Simulation summary

When a neutral Ta vacancy (4-fold site) in Ta5Ge3 in Fmmm (32-atom cell) is calculated with r2SCAN meta-GGA, the mean outward shift of the defect site's first shell of neighbours is -0.250 Å and the largest shift of a host atom is 0.252 Å.

We ran rev-vdW-DF2 on a neutral Te vacancy (3-fold site) in GeSb2Se2Te2 in R3m (28-atom cell) and found that its mean outward shift of the defect site's first shell of neighbours is -0.154 Å and its largest shift of a host atom is 0.335 Å.

We ran DFT (PBEsol) on a neutral P vacancy (3-fold site) in Au2P3 in C2/m (30-atom cell) and found that its mean outward shift of the defect site's first shell of neighbours is -0.207 Å and its largest shift of a host atom is 0.217 Å.

When a neutral vacancy on the ruthenium sublattice (V_Ru) in B2 SiRu (32-atom cell) is calculated with DFT (PBEsol), the mean outward shift of the defect site's first shell of neighbours is -0.113 Å and the largest shift of a host atom is 0.113 Å.

We ran PBE+D3(BJ) on a neutral vacancy on the tellurium sublattice (V_Te) in In₄TeSe₂S in P3m1, no. 156 (32-atom cell) and found that its mean outward shift of the defect site's first shell of neighbours is -0.350 Å and its largest shift of a host atom is 0.366 Å.

When neutral silicon on the manganese site (Si_Mn) in CaMnSi in P4/nmm, no. 129 (24-atom cell) is calculated with DFT (PBE), the mean outward shift of the defect site's first shell of neighbours is 0.155 Å and the largest shift of a host atom is 0.180 Å.

When neutral zinc on the germanium site (Zn_Ge) in ZnGeP₂ (zinc germanium phosphide) in P4̄m2, no. 115 (32-atom cell) is calculated with r2SCAN meta-GGA, the mean outward shift of the defect site's first shell of neighbours is 0.002 Å and the largest shift of a host atom is 0.044 Å.

When a neutral Zn-on-Cu antisite in Cu2ZnO4 in Fddd (28-atom cell) is calculated with DFT (PBE), the mean outward shift of the defect site's first shell of neighbours is 0.093 Å and the largest shift of a host atom is 0.130 Å.

We ran r2SCAN meta-GGA on a neutral vacancy on the selenium sublattice (V_Se) in ordered ZnS₀.₅Se₀.₅ in R3m, no. 160 (28-atom cell) and found that its mean outward shift of the defect site's first shell of neighbours is -0.300 Å and its largest shift of a host atom is 0.605 Å.

We ran r2SCAN meta-GGA on a neutral vacancy on the sulfur sublattice (V_S) (next to 1 Cd, 2 Mg and 1 Zn) in Cd₂MgZnS₃Te in Pm, no. 6 (32-atom cell) and found that its mean outward shift of the defect site's first shell of neighbours is -0.263 Å and its largest shift of a host atom is 0.694 Å.

We ran DFT-LDA on a neutral Ge-on-Se antisite in Ge2SSe in R3m (28-atom cell) and found that its mean outward shift of the defect site's first shell of neighbours is -0.126 Å and its largest shift of a host atom is 0.164 Å.

When a neutral vacancy on the tellurium sublattice (V_Te) (site 2 of 2) in ordered ZnSe₀.₂₅Te₀.₇₅ in Amm2, no. 38 (32-atom cell) is calculated with r2SCAN meta-GGA, the mean outward shift of the defect site's first shell of neighbours is -0.203 Å and the largest shift of a host atom is 1.267 Å.